DFT-r2SCAN run on Co3 O8 Ti1(011) slab (space group Immm) finished: γ_surf = 1.3 J m-2
AMSET without the carriers' screening of phonons (r²SCAN's bands fitted to HSE06's, with spin-orbit coupling) run on Nb2 Si1 Te4 (space group P2_1/c), temperature: 600, bands: hse06, carriers: holes, doping: 19 finished: 1/τ_POP (holes, pure crystal, 600 K) = 18.9 per ps, AMSET thermopower at 600 K for 10¹⁹ cm⁻³ hole doping = 302 μV K⁻¹, AMSET p-type PF_best/PF_worst at 600 K and the optimal doping for the best axis = 2.0
DFT-r2SCAN run on tau-boride Ta2Co21B6 finished: mass per unit volume = 9.69 g/cm3, signed distance to the hull of all other phases (positive above) = 10 meV/atom, cohesive energy = 5.46 eV per atom, total density of states (TDOS) at EF = 0.72 per eV per atom
r²SCAN+rVV10 run on Pd3 S2 Se1(103) slab (space group P4_2/mmc) finished: γ_surf = 0.8 J m-2
PBEsol with the coupling to phonons run on C3 Nb2 Ti1 (space group P-3m1) finished: Sommerfeld coefficient = 7.39 mJ/(mol K²)
HSE06 with independent particles, at long wavelengths run on F6 In3 Mo1 (space group Fm-3m), wavelength: 193 finished: independent-particle refractive index n(λ → ∞) from the HSE06 band structure = 2.00, static-limit birefringence Δn(0) at the HSE06 independent-particle level = 0.000
DFT-r2SCAN run on H2 Na2 Pd1 (space group I4/mmm) finished: V/N = 14 Å³/atom
DFT-r2SCAN run on CdZnTeSe (space group R3m) finished: mass per unit volume = 5.56 g/cm3, signed distance to the hull of all other phases (positive above) = 33 meV/atom, cohesive energy = 2.51 eV per atom